DFT results

Within DFT (LDA), the neutral As<sub>i</sub> defect in Al4 As1 Sb3 [I-42m] (32-atom cell, from the pure elements) (remark: doubtful: it includes the strain energy of another functional's geometry) is found to have a defect formation enthalpy ΔH<sub>f</sub> of 2.25 eV. Within PET-OMAD-S (machine-learned potential), Cd1 Hg3 Mg1 S5 [R3m] (remark: without LO-TO splitting) is found to have a highest-frequency Γ mode without LO–TO splitting of 353 cm^-1. Within DFT (r2SCAN), Co8 Nb1 Ta2 Ti1 [Pmm2] is found to have a density of states within about 0.4 eV of the Fermi energy of 1.073 states/eV per atom, a spin polarization P close to the Fermi level of 1.13 % and a highest spin moment of any atom of 1.561 Bohr magnetons. Within DFT (r2SCAN), Ni5 Pt1 [P4/mmm] is found to have a cell length a of 2.587 angstrom, a unit-cell parameter c of 10.30 angstrom, a density of 11.78 g cm⁻³, a mean nearest-neighbour distance of 2.473 angstrom and a shortest interatomic contact of 2.449 angstrom. Within mBJ, Sn substituting for As in Na3AsSe3 [R3c] (1 in 4) is found to have a net spin magnetic moment per cell of 1 Bohr magnetons and a highest spin moment of any atom of 0.319 Bohr magnetons. Within optB88-vdW, C1 Ga1 Ti2 [R3m] is found to have a density of states within about 0.2 eV of the Fermi energy of 0.335 states/eV per atom and an average band velocity magnitude at E<sub>F</sub> of 4.317 10⁵ m/s. Within hybrid DFT (HSE06), the Re<sub>Bi</sub> defect (6-fold site) in Bi1 O2 [P-1] (1 in 12) is found to have a computed energy gap between occupied and unoccupied states of 1.173 eV. Within DFT (r2SCAN), the (010) surface of NiWO4 [P2/c] (5.6 Å film) (remark: not the ground state) is found to have a VBM depth below vacuum of 7.95 eV. Within DFT (r2SCAN), the (010) facet of Cr1 Hf2 N3 [Immm] (8.9 Å film) is found to have a net spin moment of 0.41 μ_B/atom. Within DFT (r2SCAN), the (10-10) facet of Ge2 Hf3 Si1 Ti3 [P-62m] (6.0 Å film) is found to have an E<sub>vac</sub> − E<sub>F</sub> of 3.88 eV. The (001) facet of Ag1 Al1 [Fd-3m] (8.0 Å film) was studied in HISS, where its computed band gap equals 0.00 eV. Within DFT (r2SCAN), the (110) facet of Co1 Cu1 Ti2 [P4mm] (8.6 Å film) (remark: doubtful) is found to have a density of states within about 0.2 eV of the Fermi energy of 0.920 states/eV per atom, a spin polarization P close to the Fermi level of -18.50 % and a highest spin moment of any atom of 1.457 Bohr magnetons. The neutral V<sub>In</sub> defect (site 2 of 4) in Al3 As1 In4 P6 [R3m] (42-atom cell) was studied in r2SCAN+D3(BJ)-ATM (remark: doubtful), where its net spin magnetic moment per cell equals 0.250 Bohr magnetons and its highest spin moment of any atom equals 0.078 Bohr magnetons. Within DFT (r2SCAN), the (101) facet of Al1 Sb2 Ti5 [I4/mcm] (6.9 Å film) is found to have an E<sub>surf</sub> of 1.71 J/m². Within r2SCAN+rVV10, the (110) surface of Ra2PbTeO6 [Fm-3m] (9.2 Å film) is found to have a computed minimum vertical band gap of 1.248 eV. Ag1 Se4 Sr2 Y1 [P2/m] was studied in DFT (PBEsol), where its polycrystalline shear wave velocity equals 2.155 km/s and its Debye characteristic temperature from elastic data equals 241.1 K.